Computed values

Pb<sub>2</sub>Zn<sub>2</sub>S<sub>3</sub>Se (R3m) by PBEsol → hole effective mass (harmonic mean over directions) 0.688 mₑ